interstitial O2 in a-InGaZnO with In:Ga:Zn = 2:1:2, void-adjacent site where it sits as triplet O2 in charge state 0, neither O bonded to a metal / DD-PBE0 (remark: a learned potential made the glass; not checked against measurements, and a related check on crystals missed; one site in one model; includes a lasting rearrangement of the glass) / (2-/0) defect level below the bottom of the conduction band: 1.08 eV / (-/0) defect level below the bottom of the conduction band: 0.75 eV
amorphous Ga-Zn mixed oxide with a molar Ga-to-Zn ratio of 1:5, Zn atom (neighbours O at 1.96, 2.00, 2.12 and 2.20 Å; H at 1.88 Å; nearest metal Zn at 2.74 Å; 1.88 Å from the defect) at an O vacancy holding one H (charge 0; as H on metal; the missing O was bonded to 4 Zn; nearest metals Zn at 1.9 Å, Zn at 1.9 Å, Zn at 2.2 Å, Zn at 2.7 Å and Zn at 2.9 Å) / r2SCAN meta-GGA (remark: a learned potential made the glass; it may ionize in a larger cell; this form is never the stable one in HSE06) / s-orbital spin population in the atom's PAW sphere: 0.004 electrons / spin-up minus spin-down p occupancy of the atom's PAW sphere: 0.005 electrons / nd↑ − nd↓ in the atom's PAW sphere: 0.003 electrons